Computed values

C6H4F8N2O6 (P-1), under biaxial strain of +1.6% in the (100) plane
functional: HISS
computed minimum direct band gap: 7.388 eV

VZr2S2Se4 (P3m1)
functional: rev-vdW-DF2
remark: doubtful: it includes the strain energy of another functional's geometry
formation energy from the elements: -1.2 eV atom⁻¹

ordered Sn0.5Ge0.5Se (Imma)
functional: optB88-vdW
remark: doubtful: it includes the strain energy of another functional's geometry
formation energy from the elements: -0.4 eV atom⁻¹

V3Re4Si (Pmmm)
functional: MACE-MPA-0 (machine-learned potential)
formation energy from the elements: -0.3 eV atom⁻¹

SnCoCuAg (Pmmm), strained +3% in shear between [010] and [100]
functional: PBEsol
electronic DOS in a window of about ±0.2 eV centered on the Fermi energy: 0.641 states/eV per atom
average electron speed at the Fermi level: 3.658 10⁵ m/s
strain energy: 3.729 meV atom⁻¹
tangential stress: 2.772 GPa

ordered Sn1.5Ge3.5Pb3 (R3m)
functional: MACE-MPA-0 (machine-learned potential)
remark: without LO-TO splitting
ω_max(Γ): 212 cm⁻¹

InSc2O (R-3m)
functional: MACE-MPA-0 (machine-learned potential)
formation energy from the elements: -1.7 eV atom⁻¹

PdCoCaGe2 (I-4m2)
functional: HSE06
remark: without LO-TO splitting
ω_max(Γ): 226 cm⁻¹

Ag12W (Im-3)
functional: optB88-vdW
electronic DOS in a window of about ±0.4 eV centered on the Fermi energy: 0.527 states/eV per atom

CdLi5Y4La2 (I4/mmm)
functional: SevenNet-l3i5 (machine-learned potential)
V/N: 27 A^3/atom

Hf2AgN3 (P-3m1), fixed NaHf2N3 cell
functional: BEEF-vdW
elastic stiffness c11: 372.7 GPa
elastic stiffness c12: 148.9 GPa
elastic stiffness c13: 94.98 GPa
elastic stiffness c33: 210.5 GPa
elastic stiffness c44: -32.00 GPa

TaNb3C2N2 (P3m1)
functional: RPA@r2SCAN
formation energy from the elements: -0.7 eV atom⁻¹

In3PtLaMg (Pmma)
functional: PBEsol
V/N: 23 A^3/atom

ordered AgSn0.5Ge0.5SiP3 (P1), P1 ordered phase, 43% dissimilar pairs
functional: r²SCAN
remark: doubtful: the gap is so narrow that the bands may be crossed or inverted
computed E_gap: 0.1 eV

Zr2HfO (C2), under 3 GPa
functional: PBEsol
electronic DOS in a window of about ±0.2 eV centered on the Fermi energy: 0.638 states/eV per atom

Sr2HfSnSe6 (P4mm)
functional: SCAN
computed E_gap: 0.0 eV